Calculations on a full inhibitor layer of butanethiol (bound by BuSH → C4H9S* + ½ H2) on 1 ML H(fcc)/Ru(0001) (4.4 molecules per nm² in a 1.57 nm² surface cell) with r2SCAN+rVV10 (remark: some protons have moved; the full layer is unfavourable at 200 °C and 100 Pa; this layer may not form) yield a van der Waals surface coverage of 0.93, a largest pinhole diameter of 1.8 Å and an average height of each molecule's highest atom above the surface of 7.2 Å.
With r2SCAN+rVV10, we obtain for an inhibitor layer of bis(dimethylamino)dimethylsilane (bound by SiMe2(NMe2)2 → SiC4H12N* + C2H6N*) on pristine cubic TaN(100), distorted (0.6 molecules per nm² in a 1.54 nm² surface cell) (remark: its electronic state is in doubt) a van der Waals surface coverage of 0.41, a largest pinhole diameter of 6.9 Å and an average height of each molecule's highest atom above the surface of 4.1 Å.